Within r²SCAN, Sc3Pd4Ga [P4/mmm] is found to have an absorptive part of the interband relative permittivity at 3 eV of 7.3 and an absorptive part of the interband relative permittivity at 5 eV of 13. Within r²SCAN, FeRh8 [I4/mmm] is found to have an absorptive part of the interband relative permittivity at 0.5 eV of 249, an absorptive part of the interband relative permittivity at 0.75 eV of 127, an absorptive part of the interband relative permittivity at 1 eV of 96, an absorptive part of the interband relative permittivity at 1.25 eV of 76, an absorptive part of the interband relative permittivity at 1.5 eV of 58 and an absorptive part of the interband relative permittivity at 2 eV of 32. Within r²SCAN, YRh3P [I4mm] is found to have an absorptive part of the interband relative permittivity at 3 eV of 14 and an absorptive part of the interband relative permittivity at 5 eV of 5.9. Ba2NiSn3 [Fmmm] was studied in r²SCAN, where its absorptive part of the interband relative permittivity at 3 eV equals 9.3 and its absorptive part of the interband relative permittivity at 5 eV equals 6.3. Within r²SCAN, SrPd6SiAs3 [P-6m2] is found to have an absorptive part of the interband relative permittivity at 0.5 eV of 76, an absorptive part of the interband relative permittivity at 0.75 eV of 55, an absorptive part of the interband relative permittivity at 1 eV of 37, an absorptive part of the interband relative permittivity at 1.25 eV of 33, an absorptive part of the interband relative permittivity at 1.5 eV of 24 and an absorptive part of the interband relative permittivity at 2 eV of 14. Within r2SCAN+rVV10, BiMoS [C2/m] is found to have an absorptive part of the interband relative permittivity at 0.5 eV of 13, an absorptive part of the interband relative permittivity at 0.75 eV of 7.9, an absorptive part of the interband relative permittivity at 1 eV of 9.6, an absorptive part of the interband relative permittivity at 1.25 eV of 13, an absorptive part of the interband relative permittivity at 1.5 eV of 18 and an absorptive part of the interband relative permittivity at 2 eV of 18. Within r²SCAN, Mg5RhAg4 [P4/mmm] is found to have an absorptive part of the interband relative permittivity at 0.5 eV of 87, an absorptive part of the interband relative permittivity at 0.75 eV of 39, an absorptive part of the interband relative permittivity at 1 eV of 27, an absorptive part of the interband relative permittivity at 1.25 eV of 18, an absorptive part of the interband relative permittivity at 1.5 eV of 14 and an absorptive part of the interband relative permittivity at 2 eV of 13. BaLaMg2Ru [P4/mmm] was studied in r²SCAN, where its absorptive part of the interband relative permittivity at 3 eV equals 9.7 and its absorptive part of the interband relative permittivity at 5 eV equals 5.1. Within r²SCAN, Ag7Ge [Fm-3m] is found to have an absorptive part of the interband relative permittivity at 3 eV of 3.0 and an absorptive part of the interband relative permittivity at 5 eV of 4.1. Li2AgAl2 [R-3m] was studied in r²SCAN, where its absorptive part of the interband relative permittivity at 0.5 eV equals 9.5, its absorptive part of the interband relative permittivity at 0.75 eV equals 4.2, its absorptive part of the interband relative permittivity at 1 eV equals 4.8, its absorptive part of the interband relative permittivity at 1.25 eV equals 6.9, its absorptive part of the interband relative permittivity at 1.5 eV equals 10 and its absorptive part of the interband relative permittivity at 2 eV equals 25. Within r²SCAN, CaPdPtIn5 [Imm2] is found to have an absorptive part of the interband relative permittivity at 0.5 eV of 41, an absorptive part of the interband relative permittivity at 0.75 eV of 40, an absorptive part of the interband relative permittivity at 1 eV of 51, an absorptive part of the interband relative permittivity at 1.25 eV of 38, an absorptive part of the interband relative permittivity at 1.5 eV of 35 and an absorptive part of the interband relative permittivity at 2 eV of 21. Ti2PTe2 [R-3m] was studied in r2SCAN+rVV10, where its absorptive part of the interband relative permittivity at 0.5 eV equals 14, its absorptive part of the interband relative permittivity at 0.75 eV equals 11, its absorptive part of the interband relative permittivity at 1 eV equals 6.9, its absorptive part of the interband relative permittivity at 1.25 eV equals 10, its absorptive part of the interband relative permittivity at 1.5 eV equals 16 and its absorptive part of the interband relative permittivity at 2 eV equals 17.